Q: What does HSE06 ΔSCF on r²SCAN+rVV10 geometries give for a C atom (in C4H13AlNO; bonded to 2 H, N and C) of the adsorbed product of the step O-AlH2(NEtMe2)* + H2O → O-AlH(OH)(NEtMe2)* + H2 (earlier: AlH3(NEtMe2) binds at O-H and loses H as H2) on hydroxylated α-Al2O3(0001), with 15.3 bridging OH per nm² (coverage 0.73 per nm²) (remark: its lab check passed, but had no case like this; the product may have lower forms)?
A: The core-level C 1s binding energy (from the vacuum level of the adsorbate-free surface, calibrated to one measured line) is 290.08 eV.

Q: What does RPBE ΔSCF on r²SCAN+rVV10 geometries give for a C atom (bonded to 3 H and Si; one of 3 alike) of intact adsorbed SiMe3(OH) on bare (111)-oriented rhodium surface (adsorbed at a surface density of 1.01 × 10¹⁴ per cm²) (remark: its lab check passed, but had no case like this)?
A: The core-level C 1s binding energy (from the Fermi level, calibrated to one measured line) is 283.95 eV.

Q: What does PBEsol ΔSCF on r²SCAN+rVV10 geometries give for a C atom (bonded to 2 H and 2 C) of intact adsorbed EtCOOH on fluorinated monoclinic HfO2(-111), with 18.3 F per nm² (coverage 0.76 per nm²) (remark: its lab check passed, but had no case like this; the surface is metastable, as it has a lower form; a bond of the surface opens)?
A: The core-level C 1s binding energy (from the vacuum level of the adsorbate-free surface, calibrated to one measured line) is 291.65 eV.

Task: estimate the r²SCAN ΔSCF on r²SCAN+rVV10 geometries result for a C atom (in a molecule with no bond to the surface; bonded to 3 H and C; one of 3 alike) of intact adsorbed (3-aminopropyl)triethoxysilane on β-Si3N4 (0001) with surface densities of 6.0 nm⁻² for NH2 and 6.0 nm⁻² for NH (adsorbed at a surface density of 0.67 × 10¹⁴ per cm²) (remark: its lab check passed, but had no case like this).
Answer: core-level C 1s binding energy (from the vacuum level of the adsorbate-free surface, calibrated to one measured line) 289.49 eV

Task: estimate the HSE06 ΔSCF on r²SCAN+rVV10 geometries result for a C atom (bonded to H and 2 C; C-C 1.38 to 1.41 Å) of intact adsorbed Pt(MeCp)Me3 on clean GaN(10-10) slab (adsorbed at a surface density of 1.01 × 10¹⁴ per cm²) (remark: its lab check passed, but had no case like this; partly dissociated, with a bond stretched by over 18%; at best metastable, as a reacted form is lower).
Answer: core-level C 1s binding energy (from the vacuum level of the adsorbate-free surface, calibrated to one measured line) 289.05 eV

Task: estimate the r²SCAN ΔSCF on r²SCAN+rVV10 geometries result for a C atom (in C3H9NOZr; bonded to 3 H and C) of the adsorbed product of the step (O)2Zr(NEtMe)2* + H2O → (O)2Zr(NEtMe)(OH)* + HNEtMe (earlier: Zr(NEtMe)4 binds at O-H and loses NEtMe as HNEtMe, then the grafted group loses NEtMe as HNEtMe to another O-H) on hydroxylated monoclinic ZrO2(-111) surface (4.5 bridging OH/nm²) (adsorbed at a surface density of 0.75 × 10¹⁴ per cm²) (remark: its lab check passed, but had no case like this; the product may have lower forms).
Answer: core-level C 1s binding energy (from the vacuum level of the adsorbate-free surface, calibrated to one measured line) 289.49 eV

Q: What does r²SCAN ΔSCF on r²SCAN+rVV10 geometries give for a C atom (bonded to H, 2 C and Hf) of intact adsorbed HfCp(NMe2)3 on hydroxylated wurtzite ZnO(0001), with 5.6 bridging OH per nm² (coverage 0.92 per nm²) (remark: its lab check passed, but had no case like this; the slab has an unscreened polarization field; partly dissociated, with a bond stretched by over 18%; the slab's own field lowers the top's lines by roughly 0.2 eV against the substrate's; a bond of the surface opens)?
A: The core-level C 1s binding energy (from the vacuum level of the adsorbate-free surface, calibrated to one measured line) is 286.27 eV.

Task: estimate the PBEsol ΔSCF on r²SCAN+rVV10 geometries result for a C atom (bonded to 3 H and In; one of 2 alike) of intact adsorbed InMe2Cl on (101)-oriented α-cristobalite SiO2 with a single-silanol surface concentration of 4.9 × 10¹⁴ cm⁻² (adsorbed at a surface density of 0.61 × 10¹⁴ per cm²) (remark: its lab check passed, but had no case like this).
Answer: core-level C 1s binding energy (from the vacuum level of the adsorbate-free surface, calibrated to one measured line) 289.47 eV

Task: estimate the RPBE ΔSCF on r²SCAN+rVV10 geometries result for a C atom (in CF2; bonded to 2 F, and to 2 Ta of the surface) of reacted CF3 (split into CF2 (on Ta) and F (on Ta)) on distorted cubic TaN(100) without adsorbates (adsorbed at a surface density of 0.65 × 10¹⁴ per cm²) (remark: its lab check passed, but had no case like this; the thin slab distorts; the surface is metastable, as it has a lower form; the slab is probably too thin, so it may be 0.4 eV off; other products may be lower).
Answer: core-level C 1s binding energy (from the Fermi level, calibrated to one measured line) 285.90 eV

Task: estimate the r²SCAN ΔSCF on r²SCAN+rVV10 geometries result for a C atom (bonded to 3 H and N; one of 8 alike) of intact adsorbed Hf(NMe2)4 on AlN(10-10), with one NH2 on each top Al and one H on each top N (coverage 1.08 per nm²) (remark: its lab check passed, but had no case like this).
Answer: core-level C 1s binding energy (from the vacuum level of the adsorbate-free surface, calibrated to one measured line) 289.49 eV

Task: estimate the r²SCAN ΔSCF on r²SCAN+rVV10 geometries result for a C atom (bonded to 3 H and Al) of intact adsorbed AlMe2(OiPr) on bare (110)-oriented tungsten surface (adsorbed at a surface density of 0.88 × 10¹⁴ per cm²) (remark: its lab check passed, but had no case like this; at best metastable, as a reacted form is lower).
Answer: core-level C 1s binding energy (from the Fermi level, calibrated to one measured line) 283.35 eV

Task: estimate the PBEsol ΔSCF on r²SCAN+rVV10 geometries result for a C atom (in C2H3O2; bonded to 2 O and C) of reacted acetic acid (split into C2H3O2 (on Ti) and H (on O)) on pristine rutile TiO2(110) (adsorbed at a surface density of 0.87 × 10¹⁴ per cm²) (remark: other products may be lower; less sure, as electrons probably drifted into a level that the hole pulls down).
Answer: core-level C 1s binding energy (from the vacuum level of the adsorbate-free surface, calibrated to one measured line) 294.37 eV

Q: What does PBEsol ΔSCF on r²SCAN+rVV10 geometries give for a C atom (bonded to O and Co, and to Ir of the surface; one of 2 alike) of intact adsorbed dicobalt hexacarbonyl tert-butylacetylene on Ir(111) with a quarter monolayer of O adsorbed at fcc hollows in a (2×2) pattern (adsorbed at a surface density of 0.98 × 10¹⁴ per cm²) (remark: its lab check passed, but had no case like this; at best metastable, as a reacted form is lower)?
A: The core-level C 1s binding energy (from the Fermi level, calibrated to one measured line) is 285.82 eV.

Q: What does RPBE ΔSCF on r²SCAN+rVV10 geometries give for a C atom (bonded to 2 H, N and C) of intact adsorbed EtNH2 on bare RuAl(110) (coverage 1.00 per nm²) (remark: its lab check passed, but had no case like this)?
A: The core-level C 1s binding energy (from the Fermi level, calibrated to one measured line) is 286.25 eV.

Q: What does r²SCAN ΔSCF on r²SCAN+rVV10 geometries give for a C atom (in C5H5; bonded to H and 2 C, and to Ti of the surface; one of 2 alike) of reacted NiCp2 (split into C5H5Ni (on N) and C5H5 (on Ti)) on bare TiN(100) (coverage 0.86 per nm²) (remark: its lab check passed, but had no case like this; other products may be lower)?
A: The core-level C 1s binding energy (from the Fermi level, calibrated to one measured line) is 284.10 eV.

Q: What does r²SCAN ΔSCF on r²SCAN+rVV10 geometries give for a C atom (bonded to 2 H, N and C; C-N 1.46 Å, C-C 1.53 Å; one of 3 alike) of intact adsorbed Hf(NEtMe)4 on 0.25 ML O(hcp)/Ru(0001)-(2×2) (adsorbed at a surface density of 0.57 × 10¹⁴ per cm²) (remark: its lab check passed, but had no case like this; the hole is probably overscreened in this small cell; a charge-transfer final state, so the main line may lie higher)?
A: The core-level C 1s binding energy (from the Fermi level, calibrated to one measured line) is 286.10 eV.